DFT results

RuSi in Pm-3m, under a constant hydrostatic tension of 2 GPa, in shear on (110) along [001], other stresses relaxed, stress and strain counted from the hydrostatic state by DFT (r2SCAN) (remark: past the first instability in r2SCAN) -> length of the most stretched Ru–Si bond at 35% shear strain 3.178 Å